DFT results

crystal & case & method & remark & segregation energy from a substitutional site in bulk Cu (negative if bound) (most stable site) [eV] \\
\hline
Ga at the Σ5 symmetric tilt grain boundary on the (310) plane with [001] tilt axis in fcc Cu & 0.81 nm² per solute atom & r²SCAN & this method missed its lab check & -0.19 \\